Calculated properties

When a freestanding (100)-oriented HfO2 thin film 6 cation layers thick, cut from the ferroelectric orthorhombic Pca2_1 phase (1×2 surface cell, polar axis c, bare, 1 Al and 1 F replacing Hf and O respectively per 51 Å² cell, dopants in the outermost cation layer) is calculated with r2SCAN+rVV10 (remark: not checked against measurements), the average effective coordination number of Al is 3.9, the mean Al bond distance is 1.775 Å, the mean Al Bader charge is 2.48 e, the average number of cations bonded to F is 1, the mean F bond distance is 1.920 Å and the mean F Bader charge is -0.71 e.